First-principles data

ZrSiC2 (No. 160); PET-OMat-S (machine-learned potential); frequency of the lowest Γ-point optical mode (negative values denote imaginary frequencies): 137.0 cm^-1
Ti2TaWCo8 (No. 160), +2% biaxial strain parallel to (0001), zero out-of-plane strain; EAM (force field); E_strained − E_unstrained: 12.96 meV per atom; average in-plane stress (tensile positive): 7.545 GPa
L12 Pd3Fe, (001) plane strained biaxially by -1.2%; PBEsol; average volume per atom: 13.9 Å³ per atom
Li2PbNb2O7 (No. 139); PBE; average volume per atom: 12.2 Å³ per atom
GeS, sheet; LDA (remark: doubtful: it relaxed to a cell whose proportions differ from the given one's by over 8%); conduction band minimum below the vacuum level: 3.46 eV
CoAuAg2 (No. 25), keeping the IrAuAg2 lattice; optB88-vdW; DOS near EF (about ±0.2 eV): 1.101 states/eV per atom; spin polarisation near the Fermi level: -75.69 %; maximum atom-resolved spin moment: 1.802 μ_B
Pb3TiZr2O9 (No. 65), at a pressure of 6 GPa; r2SCAN+rVV10; conduction-band effective mass: 0.81 m_e
TaNbCSi (No. 160); PET-OMat-S (machine-learned potential); frequency of the lowest Γ-point optical mode (negative values denote imaginary frequencies): 142.7 cm^-1